DFT results

At the SCAN+rVV10 level, neutral V(Na) in post-perovskite ZnNaF3 (30-atom cell) (remark: doubtful) shows a net spin moment of the cell of 1 μB.